Calculated properties

At the DFT (r2SCAN) level, the (001) surface plane of AgInZrF8 (C2/c) shows a surface energy of 0.5 J m-2.
At the r2SCAN+rVV10 level, the (301) surface plane of BaIr4Bi12 (Im-3) shows a surface energy of 1.0 J m-2.
According to r2SCAN+rVV10, the (103) surface plane of Mg2TiSnAs4 (I-42m) (remark: may be polar) has a surface energy of 0.9 J m-2.
At the r2SCAN+rVV10 level, the (01-1) surface plane of CsAgTe (P-1) shows a surface energy of 0.3 J m-2.
At the DFT (r2SCAN) level, the (103) surface plane of ZrWMn (Imma) shows a surface energy of 2.5 J m-2.
According to DFT (r2SCAN), the (10-12) surface of SrVTeO6 (P312) (remark: may be polar) has a surface energy of 0.6 J m-2.
According to DFT (r2SCAN), the (201) surface of RbHf2S4 (P21/m) has a surface energy of 0.4 J m-2.
At the DFT (r2SCAN) level, the (110) surface plane of Al2Si2O7 (C2/m) shows a surface energy of 0.8 J m-2.
At the r2SCAN+U level, the (013) surface of Mn2GeO4 (Imma) (remark: may be polar) shows a surface energy of 1.0 J m-2.
According to DFT (r2SCAN), the (11-1) surface plane of RaCu2ThS4 (P21) (remark: perhaps lowered by a distortion) has a surface energy of 0.5 J m-2.
According to r2SCAN+rVV10, the (010) surface plane of CrB-type YCo has a surface energy of 0.9 J m-2.
According to DFT (r2SCAN), the (10-11) surface of La2Cr2Co12Si3 (R-3m) has a surface energy of 1.3 J m-2.
At the DFT (r2SCAN) level, the (100) surface plane of Na2MoO4 (Fd-3m) shows a surface energy of 0.5 J m-2.
According to DFT (r2SCAN), the (101) surface plane of K2NiF4-type Ca2GeO4 has a surface energy of 1.2 J m-2.
According to DFT (r2SCAN), the (101) surface plane of orthorhombic PdGe has a surface energy of 1.2 J m-2.
At the r2SCAN+rVV10 level, the (11-20) surface plane of WTeSe (P63mc) shows a surface energy of 1.1 J m-2.
According to DFT (r2SCAN), the (11-2) surface of Ba2La2FeCrTi2O12 (Pm) has a surface energy of 1.2 J m-2.
According to DFT (r2SCAN), the (100) surface of KCaSF (Pnma) has a surface energy of 0.4 J m-2.
At the DFT (r2SCAN) level, the (21-32) surface plane of RbCuAu4 (P-6m2) shows a surface energy of 0.7 J m-2.
According to DFT (r2SCAN), the (10-11) surface of NiIr2O6 (P321) has a surface energy of 1.8 J m-2.
At the r2SCAN+U level, the (11-20) surface plane of Na2CrO4 (R-3) (different surface termination, without spin polarization) shows a surface energy of 0.4 J m-2.
At the r2SCAN+rVV10 level, the (201) surface plane of ullmannite-type IrSbS shows a surface energy of 1.8 J m-2.
According to DFT (r2SCAN), the (311) surface plane of Ag3TaTe4 (P-43m) (remark: may be polar) has a surface energy of 0.4 J m-2.
According to DFT (r2SCAN), the (110) surface plane of Tb3Pd3Ga8 (Cmcm) has a surface energy of 1.3 J m-2.
At the DFT (r2SCAN) level, the (001) surface plane of Nb3Zn (P4/nmm) shows a surface energy of 1.1 J m-2.
According to r2SCAN+rVV10, the (001) surface plane of Ba2AuO3 (Cmcm) (remark: may be polar) has a surface energy of 0.8 J m-2.
According to r2SCAN+rVV10, the (121) surface plane of La32BTe23 (I-4) has a surface energy of 0.9 J m-2.
At the DFT (r2SCAN) level, the (10-13) surface plane of ErCuZn2O4 (P-3m1) shows a surface energy of 1.2 J m-2.
According to DFT (r2SCAN), the (041) surface of Pt5Sb3 (Pbam) (remark: perhaps lowered by a distortion) has a surface energy of 0.5 J m-2.
At the DFT (r2SCAN) level, the (103) surface plane of NaCa2Mg8Rh4 (I4/mmm) shows a surface energy of 0.9 J m-2.
According to DFT (r2SCAN), the (105) surface plane of PrSi2 (I41/amd) has a surface energy of 0.7 J m-2.
According to DFT (r2SCAN), the (110) surface plane of Ag15Cd4O20 (P4/m) has a surface energy of 0.5 J m-2.